First-principles data

According to r2SCAN+rVV10, an unsupported 6-cation-layer ZrO2 (100) slab cleaved from the antipolar Pbca phase (planes indexed using lattice constants 10.1, 5.3, 5.1 Å, after adsorption of 1 HF on each face of the 27 Å² cell) (remark: not checked against measurements) has a surface stress f along the 5.08 Å cell axis (f > 0 for tension) of -2.72 N/m, a surface stress component perpendicular to the 5.08 Å axis (positive in tension) of 0.15 N/m and a shear surface stress along the 5.08 Å cell edge (absolute value) of 0.03 N/m.